Simulation summary

Ga2SnSi3O11 (P1) by MACE-MPA-0+D3(BJ) (machine-learned potential) -> bulk modulus B 50 GPa
CaRuC (P4/nmm) by DFT-PBEsol -> bulk modulus B 57 GPa